compound & functional & remark & shortest interatomic distance to Ru at the top of the lowest hopping barrier [Å] & height above the topmost atom of the clean surface at the saddle point of the lowest-barrier hop [Å] & Bader charge in the transition state (TS) of the easiest hop [e] & unsigned Hirshfeld spin moment of the adatom in the transition state for the easiest hop [Bohr magnetons] \\
\hline
Zn monomer on Ru(0001) & r2SCAN+rVV10 & the program warned about an electronic state & 2.47 & 2.01 & 0.23 & 0.00 \\